{"formula": "Sr₂RhF₇(102) surface", "sg": "P2₁/c", "case": "F-terminated, with 4 F and SrRh beneath, from the bulk band edges", "xc": "DFT-HSE06", "ionisation energy [eV]": 8.21}
{"formula": "C₁₃H₁₀CdFNO₅(011) surface", "sg": "P-1", "case": "O-terminated, with 2 H beneath, from the bulk band edges", "xc": "r2SCAN+rVV10", "ionisation energy [eV]": 6.87}
{"formula": "Y2ZnSe4", "sg": "Fd-3m", "case": "(100) surface, ending in half a plane of Zn over Y2Se4, from the bulk band edges", "xc": "DFT-HSE06", "ionisation energy [eV]": 6.05}
{"formula": "NaMgAs(101) surface", "sg": "P4/nmm", "case": "Na-terminated, with Mg beneath, from the bulk band edges", "xc": "DFT-HSE06", "ionisation energy [eV]": 3.73}
{"formula": "BaCuSi4O10", "sg": "P4/ncc", "case": "(001) surface, ending in half a plane of Ba over CuO4, from the bulk band edges", "xc": "DFT-HSE06", "ionisation energy [eV]": 5.06}
{"formula": "CuIn2AsTe2", "sg": "I-4m2", "case": "(100) surface, ending in CuIn2AsTe2 over CuIn2AsTe2, from the bulk band edges", "xc": "r2SCAN+rVV10", "ionisation energy [eV]": 4.71}
{"formula": "SrSiN₂(100) surface", "sg": "P2₁/c", "case": "Sr-terminated, with 2 N beneath, from the bulk band edges", "xc": "DFT-HSE06", "ionisation energy [eV]": 2.68}
{"formula": "RbAg₃Te₂(001) surface", "sg": "C2/m", "case": "Rb-terminated, with Te beneath, from the bulk band edges", "xc": "r2SCAN+rVV10", "ionisation energy [eV]": 2.68}
{"formula": "BiGeTe₃(10-12) surface", "sg": "P-31m", "case": "Te-terminated, with BiGe, Te, Te and Te beneath, from the bulk band edges", "xc": "DFT-HSE06", "ionisation energy [eV]": 5.02}
{"formula": "LiSr3IrO6", "sg": "C2/c", "case": "(110) surface, ending in Sr over O, from the bulk band edges", "xc": "DFT-r2SCAN", "ionisation energy [eV]": 2.60}
{"formula": "YAlO₃(110) surface", "sg": "Cmcm", "case": "AlO-terminated, with Y₂AlO₃ beneath, from the bulk band edges", "xc": "DFT-HSE06", "ionisation energy [eV]": 6.59}
{"formula": "Ba3Hf2O7", "sg": "I4/mmm", "case": "(112) surface, ending in Ba (out of BaO) over O (out of BaO) and 2 O, from the bulk band edges", "xc": "DFT-HSE06", "ionisation energy [eV]": 4.90}